First-principles data

GaAl2N2Sb [P21], on the lattice of GaAl2N2As by PBEsol → computed smallest direct gap 1.220 eV
Ag3S3SeV [R3m] by PBEsol → computed smallest direct gap 0.910 eV
CdPb2Zn2Se5 (cadmium lead zinc selenide) [R3m], with the lattice vectors of CdHg2Zn2Se5 by HSE06 → computed smallest direct gap 1.663 eV
Sr3SSe2 [P-3m1], +1% uniaxial strain along [1-100], other dimensions held by optB86b-vdW → computed smallest direct gap 2.719 eV
monoclinic CaGe2O5, -1% uniaxial deformation along [010] by RS-DDH → computed smallest direct gap 5.741 eV
HgF2 [Pnma] by optB88-vdW → computed smallest direct gap 1.025 eV
wurtzite-derived Mg2N3P, -1% biaxial strain parallel to (100) by LDA → computed smallest direct gap 4.573 eV
NaCl2 (sodium chloride) [I4/mmm] by DD-RSH-CAM → computed smallest direct gap 7.150 eV
LiLa2AuO2Se2 [P-4m2], +2.4% biaxial strain in the (001) plane by revPBE0 → computed smallest direct gap 2.828 eV
ordered MgSe0.5Te0.5 [I-42d], +1.5% biaxial strain parallel to (100) by GLLB-SC → computed smallest direct gap 4.467 eV
Sn2TiS6 [C2/m], on the lattice of Sn2TiSe6 by HISS+SOC → computed smallest direct gap 1.032 eV
Cu2ZnIn2Se5 (copper zinc indium selenide) [Cm] by HSE06 → computed smallest direct gap 0.766 eV